## W3Re (P2/m)
PET-MAD-S 1.6 (machine-learned potential) results
frequency of the lowest Γ-point optical mode (negative values denote imaginary frequencies): 100.7 cm⁻¹

## aluminum nitride (AlN), +2% biaxial strain in the (0001) plane
r²SCAN+D4 results
frequency of the lowest Γ-point optical mode (negative values denote imaginary frequencies): 256.9 cm⁻¹
average ε∞: 4.236
experimental value: unstrained AlN (P63mc): electronic permittivity = 4.6

## CdZn3S2Se2 (R3m), +2.4% biaxial strain in the (11-20) plane
r2SCAN results
frequency of the lowest Γ-point optical mode (negative values denote imaginary frequencies): 39.66 cm⁻¹
average ε∞: 6.015
mean long-wavelength refractive index: 2.453

## tin monosulfide (SnS), isolated sheet, -1.5% biaxial strain in its plane
r2SCAN results
remark: doubtful: it relaxed to a cell whose proportions differ from the given one's by over 8%
frequency of the lowest Γ-point optical mode (negative values denote imaginary frequencies): 64.10 cm⁻¹

## MgCd2Zn2S5 (R3m)
PBE+D3(BJ) results
remark: doubtful
frequency of the lowest Γ-point optical mode (negative values denote imaginary frequencies): 29.97 cm⁻¹

## cadmium bromide (CdBr2), isolated sheet
PBE results
frequency of the lowest Γ-point optical mode (negative values denote imaginary frequencies): 67.91 cm⁻¹

## CuAlSSe (R3m)
r2SCAN results
frequency of the lowest Γ-point optical mode (negative values denote imaginary frequencies): 63.03 cm⁻¹

## thortveitite-type In2Ge2O7 (C2/m), -1% uniaxial strain along [010]
PBEsol results
frequency of the lowest Γ-point optical mode (negative values denote imaginary frequencies): -52.90 cm⁻¹
average ε∞: 3.940
mean long-wavelength refractive index: 1.985

## ordered PtGe0.5Si0.5 (P4mm)
PBEsol results
frequency of the lowest Γ-point optical mode (negative values denote imaginary frequencies): 83.25 cm⁻¹

## ordered In0.5Ga0.5S (P-6m2)
PET-OMAD-S+D3(BJ) (machine-learned potential) results
frequency of the lowest Γ-point optical mode (negative values denote imaginary frequencies): 17.58 cm⁻¹

## cubic VFeSb
PBE results
frequency of the lowest Γ-point optical mode (negative values denote imaginary frequencies): 213.4 cm⁻¹

## PtZnOSe (R3m)
PET-OMat-S (machine-learned potential) results
frequency of the lowest Γ-point optical mode (negative values denote imaginary frequencies): 77.54 cm⁻¹